{"compound": "MnFePtNi", "space_group": "P4mm", "method": "PET-OMat-S (machine-learned potential)", "remark": "not the ground state", "volume [Å³ per atom]": 13.3}
{"compound": "Nb2CoIr", "space_group": "Pmn21", "system": "-4.5% biaxial strain in the (010) plane, other dimensions held", "method": "r2SCAN meta-GGA", "theoretical band gap [eV]": 0.00}